Calculated properties

DFT (r2SCAN) gives cleavage through a sheet of Ga on Ru sites in the (0001) plane of elemental ruthenium (P6$_3$/mmc) (gallium sheet concentration 3.95/nm², equivalent to 1 in every 4 primitive planar cells, neutral supercell, split at an interlayer distance of 2.13 Å) (remark: r2SCAN probably overstates the clean faces' magnetism) a largest magnetic moment on any atom after rigid separation by 0.45 Å of 0.48 μB, a largest magnetic moment on any atom after rigid separation by 0.54 Å of 0.51 μB, a largest magnetic moment on any atom after rigid separation by 0.65 Å of 0.54 μB, a largest magnetic moment on any atom after rigid separation by 0.9 Å of 0.57 μB, a largest magnetic moment on any atom after rigid separation by 1.4 Å of 0.63 μB and a largest magnetic moment on any atom after rigid separation by 2.2 Å of 0.69 μB.
DFT (r2SCAN) gives an In atom (with a share of the trapped electrons; neighbours O at 2.10, 2.25, 2.26 and 2.44 Å; nearest metal In at 3.04 Å; 1.68 Å from the defect) at an O vacancy (charge 0; the missing O was bonded to 4 In; nearest metals In at 1.7 Å, In at 2.3 Å, In at 2.6 Å, In at 2.7 Å and Ga at 2.9 Å) in amorphous In-Ga oxide (In:Ga = 3:1) (remark: not checked against measurements; a learned potential made the glass; it may ionize in a larger cell; with the core hole its sign may differ) an In 1s binding energy shift in the initial-state approximation, relative to the In mean in the pristine film of 0.20 eV and an initial-state In 1s core-level binding energy shift relative to the same atom in the defect-free structure of 0.35 eV.
ωB97M-V/SMD//B3LYP-D4 predicts that the second transition state in the aqueous cleavage of the Hf-N bond of HfF3-NH2 (a cluster model of the oxidised surface of a nitride of Hf) by HF2⁻ (3 further explicit waters, etchant at 1 mol/L, a path on which the metal first binds the new group; at this point: Hf-F forms) has a Hf–N(leaving group) Wiberg bond index of 0.36, a q$_{IAO}$(central Hf) of 1.88 e, an IAO charge on the leaving N of -0.80 e and a Wiberg index for the partially formed Hf-F bond of 0.11.
harmonic transition-state theory on RPBE//rev-vdW-DF2 predicts that the splitting of surface-bound SiH$_2$I$_2$ into adsorbed SiH$_2$I and one iodine adatom on the silicon-terminated (112) face of tetragonal WSi$_2$ precovered with 6.4 bromine atoms per square nanometer (cell cross-section 1.24 nm^2) (remark: the surface itself rearranges; the layer has a lower arrangement that the search missed; the layer rearranges into a higher form than its reference, and a lower one may exist; the reactant is unbound in this method, so this means little) has a log₁₀ of the forward rate constant k$_f$ (s⁻¹) at 200 °C of -18.9, a log₁₀ of the forward rate constant k$_f$ (s⁻¹) at 300 °C of -13.5 and a log₁₀ of the forward rate constant k$_f$ (s⁻¹) at 400 °C of -9.7.